formula	space group	theory	V_zz(Sb) [×10²¹ V/m²]	EFG asymmetry parameter η at the Sb site	modulus of the antimony nuclear quadrupole coupling e²Qq/h [MHz]	highest Sb NQR frequency [MHz]
Ca4SiSb	P4/mmm	DFT (r2SCAN)	0.35	0.00	4.61	1.38